First-principles data

## Sc₂GaP (space group #63)
r2SCAN+rVV10 results
shear modulus: 51 GPa
Young's modulus: 129 GPa

## GaVO₄ (gallium vanadate) (space group #12)
r2SCAN+U results
calculated band gap: 3.1 eV

## Ba₃Ga₃Si (space group #44)
DFT (r2SCAN) results
remark: the magnetic order is undecided
magnetic moment: 0.1 μB/atom

## SrCa₂CdO₄ (space group #166)
DFT (r2SCAN) results
formation energy: -2.7 eV/atom

## BeCdSi₂Sb₄ (space group #82)
DFT (r2SCAN) results
magnetic moment: 0.0 μB/atom

## CrB-type YGe
optB86b-vdW results
volume: 22 Å³/atom

## TiP-type HfAs
r2SCAN, with independent particles results
film's extinction coefficient k at 193 nm: 2.30
film's refractive index n at 193 nm: 2.07
thickness for an optical density of 3 at 193 nm: 46 nm

## Gd₂SnI₂ (space group #164), temperature: 300
Boltzmann equation in the hybrid HSE06+D3 results
mean width of the phonons, as a share of their frequency, at 300 K by the Boltzmann equation in HSE06: 0.77 %
share of the lattice thermal conductivity that is tunnelling between modes at 300 K by the Boltzmann equation in HSE06: 1.35 %

## palmierite-type barium orthovanadate
TASK results
calculated excess of the least direct gap over the band gap in TASK: 0.14 eV

## ZnMoO4 (space group P-1)
hybrid DFT (HSE06) results
formation energy: -1.8 eV/atom
expt.: formation enthalpy = -1139.7 kJ/mol

## K2SO3 (space group P-3m1)
Boltzmann equation in r2SCAN results
mean width of the phonons, as a share of their frequency, at 300 K by the Boltzmann equation in r2SCAN: 51.69 %

## AgCuZnSnTe₄ (space group #82)
DFT (r2SCAN) results
shear modulus: 20 GPa
Young's modulus: 52 GPa

## Zr₂MnB₂ (space group #127)
DFT (r2SCAN) results
largest atomic moment: 3.09 μB
magnetisation: 0.00 T
size of the spin polarisation at Fermi level: 0.00 %
lead of parallel spins over the best other order: -60 meV per magnetic atom

## Bi₂MgO₅ (space group #61)
DFT (r2SCAN) results
electrons' distance to the next band at their edge: 0.46 eV
holes' least distance to the next band, among the states near their edge: 0.00 eV
hole mass in the lightest direction: 5.60 mₑ
hole mass in the heaviest direction: 10.67 mₑ
distance from the holes' edge to the other spin's: 0.00 eV
holes' distance to the next band at their edge: 0.08 eV

## TiIn3 (space group I4/mmm)
DFT (r2SCAN) results
magnetic moment: 0.0 μB/atom

## Sc2GeSe (space group P4/mmm), temperature: 300
r2SCAN+rVV10 results
share of the heat-carrying phonons' scattering that is by four-phonon collisions at 300 K by the Boltzmann equation in r2SCAN: 11.0 %
free path beyond which half of the heat is carried at 300 K by the Boltzmann equation in r2SCAN: 39.1 nm